Simulation summary

DFT-r2SCAN gives neodymium disulfide (NdS₂) (space group P4/nmm, tetragonal) a colour CIELAB (L*) of 64, a colour CIELAB (a*) of 16, a colour CIELAB (b*) of 34 and a colour CIELAB (C*) of 38.

DFT-r2SCAN gives La3Ir4Zn4 (space group Immm) a colour CIELAB (L*) of 82, a colour CIELAB (a*) of 0.00, a colour CIELAB (b*) of 0.00 and a colour CIELAB (C*) of 0.00.

r2SCAN+rVV10 predicts that In3Sb (space group P63/mmc) has a colour CIELAB (L*) of 93, a colour CIELAB (a*) of 0.00, a colour CIELAB (b*) of -1 and a colour CIELAB (C*) of 1.

DFT-r2SCAN gives Hf₅AlSn₂ (space group I4/mcm, tetragonal) a colour CIELAB (L*) of 73, a colour CIELAB (a*) of 3, a colour CIELAB (b*) of 1 and a colour CIELAB (C*) of 3.

r2SCAN+rVV10 gives orthorhombic tantalum nickel selenide a colour CIELAB (L*) of 68, a colour CIELAB (a*) of 0.00, a colour CIELAB (b*) of 4 and a colour CIELAB (C*) of 4.

DFT-r2SCAN predicts that Hf₃ZrSn₂C₂ (space group P3m1, trigonal) has a colour CIELAB (L*) of 74, a colour CIELAB (a*) of 1, a colour CIELAB (b*) of -2 and a colour CIELAB (C*) of 2.

DFT-r2SCAN predicts that Zr₃Ag₄Zn₂ (space group Cccm, orthorhombic) has a colour CIELAB (L*) of 85, a colour CIELAB (a*) of -1, a colour CIELAB (b*) of 3 and a colour CIELAB (C*) of 3.

DFT-r2SCAN predicts that NdRuGe (space group P4/nmm, tetragonal) has a colour CIELAB (L*) of 75, a colour CIELAB (a*) of -6, a colour CIELAB (b*) of 3 and a colour CIELAB (C*) of 7.